Simulation summary

We ran DFT (r2SCAN) on FeNiMg₃₀O₃₂ (P4/mmm) and found that its average spin moment per Ni atom including induced moments is 1.93 Bohr magnetons and its average spin moment per Fe atom including induced moments is 3.92 Bohr magnetons.
When gamma-lithium iron(III) oxide (I4₁/amd) is calculated with DFT (r2SCAN), the average spin moment per Fe atom including induced moments is 4.74 Bohr magnetons.
When Cs2VBr2Cl4 (I4/mmm) is calculated with r2SCAN+U+rVV10, the average spin moment per V atom including induced moments is 1 Bohr magnetons.
We ran DFT (r2SCAN) on TiSc₂Na₃S₆ (C2/m) and found that its average spin moment per Ti atom including induced moments is 1 Bohr magnetons.
When tetragonal bilayer strontium ruthenate is calculated with DFT (r2SCAN), the average spin moment per Ru atom including induced moments is 2.03 Bohr magnetons.
When AgPt₄Pd (P4/mmm) is calculated with DFT (r2SCAN), the average spin moment per Pd atom including induced moments is 0.27 Bohr magnetons.
We ran r2SCAN+rVV10 on Cs2ZnCrS4 (Fddd) and found that its average spin moment per Cr atom including induced moments is 2 Bohr magnetons.
We ran r2SCAN+rVV10 on Ba2GaTiSe5 (Cmc21) and found that its average spin moment per Ti atom including induced moments is 1 Bohr magnetons.